Simulation summary

Q: What does LAK on r2SCAN geometries give for an O atom (bonded to 3 In and 1 Zn; 2.95 Å from the defect) at an O vacancy holding one H (charge +1; as H on metal; the missing O was bonded to 1 Ga and 3 Zn; nearest metals Ga at 1.8 Å, Zn at 2.1 Å, Zn at 2.4 Å, Zn at 2.5 Å and In at 3.2 Å) in amorphous 3:2:1 indium-gallium-zinc oxide (remark: such values missed their lab check; a learned potential made the glass; the sign means little, as η is near 1)?
A: The nuclear quadrupole coupling constant C_Q of ¹⁷O is 1.84 MHz.

Task: estimate the r²SCAN result for an O atom (bonded to 1 In, 1 Ga and 2 Zn at 1.90 to 2.14 Å) in amorphous 4:1:1 indium-gallium-zinc oxide (defect-free, melt-quenched sample 7) (remark: such values missed their lab check; a learned potential made the glass).
Answer: nuclear quadrupole coupling constant C_Q of ¹⁷O 2.94 MHz and quadrupolar asymmetry 0.47